[ωB97M-V//ωB97X-D3(BJ)] the gas-phase dissociation GaHCl⁻ → GaH + Cl⁻ (remark: not checked against measurements): 0 K dissociation energy = 1.28 eV
[rev-vdW-DF2] NH3 adsorbed on Mo(321): minimum adsorbate–surface N–Mo distance = 2.29 Å, longest N-H bond length in the adsorbate = 1.03 Å
[B2GP-PLYP-D3(BJ)//ωB97X-D3(BJ)] breakup of a free Nb(NH2) molecule into atomic niobium and NH2⁻ on electron capture (remark: not checked against measurements): thermodynamic threshold energy at 0 K = 3.27 eV
[LAK on r2SCAN geometries] amorphous 2:1:3 indium-gallium-zinc oxide, In atom (bonded to 6 O; 2.62 Å from the defect) at interstitial H (charge -1; as a hydroxyl; nearest metals Zn at 2.4 Å, Zn at 2.5 Å, In at 2.6 Å, In at 2.6 Å and In at 2.7 Å) (remark: such values missed their lab check, which had only other elements; a learned potential made the glass; metals trap two of the electrons, and in HSE06 such forms are almost never as stable as charge +1; includes a lasting rearrangement of the glass): ¹¹⁵In quadrupole coupling C_Q (eQV_zz/h) = 117 MHz
[r2SCAN+rVV10] bare (-111) surface of monoclinic HfO2, N atom (bonded to 2 C and Hf; one of 2 alike) of intact adsorbed Hf(NMe2)4, coverage 0.76 per nm²: shortest N–C bond = 1.44 Å, largest bond length d(N–C) = 1.45 Å, r(N-Hf) = 2.07 Å, height above the topmost non-hydrogen atom of the adsorbate-free surface = 2.7 Å
[rev-vdW-DF2] the reaction cyclo[C(CH(CH2)2)CCHC(CH3)(O)CCH]* → cyclo[C(CH(CH)(CH2))CCHC(CH3)(O)CCH]* + H* on Ru(10-15) (remark: not checked against measurements): ΔE_r (each adsorbed species calculated separately) = -0.39 eV
[r2SCAN+rVV10] one Ga atom on free-standing monolayer GaS with one S vacancy in the upper face, at the transition state for passing through: z coordinate relative to the sheet's mid-plane = -2.17 Å, q_Bader(Ga) = 0.54 e, Hirshfeld moment on Ga = 0.00 Bohr magnetons, net spin magnetization = 1 Bohr magnetons, r_min(Ga–S) = 2.10 Å, shortest Ga-Ga separation = 2.35 Å
[DD-PBE0] an O vacancy in amorphous In-Ga-Zn oxide (In:Ga:Zn = 3:1:1), 168-atom sample no. 3, Fermi level at the conduction band minimum, against ½O2 (remark: a learned potential made the glass; not checked against measurements): formation energy E^f[X^q] of the lowest-energy site, q = +2 = 2.40 eV, formation energy E^f[X^q] of the lowest-energy site, q = 0 = 2.22 eV
[HSE06 ΔSCF] SiO2 on Si0.5Ge0.5(001) strained to Si, Si atom (bonded to 2 O at 1.64 to 1.65 Å and 2 Si at 2.31 to 2.33 Å; 0.9 Å into the Si0.5Ge0.5 from the interface) in a stack (remark: atoms' shifts narrowly missed their lab check; one small model of the interface; the alloy is an ordered stand-in; the frozen core made Si's shifts 12% too large in test molecules): Si 2p CLS vs. mean BE inside Si0.5Ge0.5 = 1.65 eV
[transition-state theory on optB88-vdW//r2SCAN+rVV10 (no better than guessing on published processes)] bare C54-TiSi2(001) versus amorphous SiO2 with 4.1 OH per nm², initial uptake of tricarbonyl(trimethylenemethane)ruthenium after the inhibitor aniline (100 Pa; a full layer wherever it stays), precursor at 10 Pa (remark: r2SCAN+rVV10 missed its lab check on sticking probabilities; first steps on ideal surfaces, not a film's selectivity; one patch of a glass that a learned potential made; the reference surface relaxed to a lower form; the slab has a lower form; this approach missed its lab check on selectivity; uptake on TiSi2(001) is rough): decades of uptake selectivity, TiSi2(001) over SiO2, at 150 °C = -43.2
[ωB97M-V/SMD//B3LYP-D4] SiH2(OH)-Si(SiH3)2GeH3/H2O etch reaction (SiGe cluster model, Si-Si bond breaking, aqueous), 3 further explicit waters, in pure water, direct path with no adduct (remark: this method missed its lab check): complexation free energy at 25 °C (reactant complex minus separated reactants) = 16.4 kJ/mol, G_rel of TS1 (Si-O formation, Si-Si scission, H transfer, T = 25 °C, isolated reactants as zero) = 77.0 kJ/mol, ΔG of the intermediate vs. separated reactants (bond broken, new group bound to the center, 25 °C) = 49.2 kJ/mol, ΔG of TS2 vs. separated reactants (H transfer, 25 °C) = 52.9 kJ/mol, ΔG of the product complex vs. separated reactants (25 °C) = -76.2 kJ/mol
[CCSD(T)//ωB97X-D3(BJ)] the gas-phase dissociative ionization e⁻ + GaMe(CF3) → GaMe + CF3⁺ + 2 e⁻ (remark: not checked against measurements): thermodynamic threshold energy at 0 K = 10.44 eV
[r²SCAN] an extra Sb atom in amorphous Si2N2O, mean over cells' lowest sites (remark: not checked against measurements; a learned potential made the glass; the guest binds to a flaw of the glass in some cells): (+1/+2) CTL above the VBM = 0.51 eV, (0/+1) CTL above the VBM = 1.66 eV, (-1/0) CTL above the VBM = 2.09 eV
[rev-vdW-DF2] reaction Ti(N(CH3)2)(Cp)* → Ti(Cp)* + N(CH3)2* on Si/Ti-terminated C54-TiSi2(131) (axes a < b < c) (remark: this method missed its lab check): transition-state energy relative to the adsorbed reactant = 1.36 eV
[r²SCAN] amorphous 1:4:1 indium-gallium-zinc oxide, O atom (bonded to 3 Ga; 3.53 Å from the defect) at interstitial H (charge +1; as a hydroxyl; nearest metals Ga at 2.4 Å, Ga at 2.6 Å, In at 2.6 Å, Ga at 2.8 Å and Ga at 2.9 Å) (remark: not checked against measurements; a learned potential made the glass; includes a lasting rearrangement of the glass; without the cell's charged background, about 0.2 eV higher per unit of positive charge; with the core hole its sign may differ): initial-state O 1s core-level binding energy shift relative to the O average in the defect-free film = 0.85 eV, initial-state O 1s core-level binding energy shift relative to the same atom in the defect-free structure = 0.34 eV
[HSE06+rVV10 on r2SCAN+rVV10 geometries] one Cr atom on free-standing single-layer h-BN with one missing B atom, under 4% biaxial tensile strain (remark: the same calculation in r2SCAN+rVV10 missed its lab check): E_b at the lowest-energy site, relative to the free atom (positive = bound) = 9.17 eV, transition-state energy for penetration relative to the free atom = -8.54 eV, energy at the most stable site relative to an adatom on the pristine sheet = -8.96 eV, energy change from an adatom on the pristine sheet to the transition state for crossing the sheet = -8.32 eV